DFT results

| Compound | Space group | Method | Remark | Excess enthalpy over a mechanical mixture of Fm-3m Ba2LaPO6 and Fm-3m Pb2LaPO6 [meV/atom] |
|---|---|---|---|---|
| cubic BaPbLaPO6 | F-43m, No. 216 | MACE-MPA-0 (machine-learned potential) | doubtful: the cell and its end members may not have kept one structure | -18.18 |